Calculated properties

We ran HSE06 hybrid DFT on Hf on Ga's site in zinc-blende GaAs [F-43m] (charge 0, spin 1/2, about D2 symmetry, nucleus: As with 4 Ga at 2.44 to 2.46 Å, 6.23 Å from the atom with the most spin, mean of 4 alike) (remark: the isotropic part lacks core polarization; in a test radical the isotropic part was over 25% off the all-electron value) and found that its ⁷⁵As principal hyperfine coupling constant of smallest magnitude is 12.4 MHz, its principal HFCC A(⁷⁵As), intermediate in magnitude is 12.9 MHz and its ⁷⁵As hyperfine principal component A$_{zz}$ (largest in magnitude) is 16.3 MHz.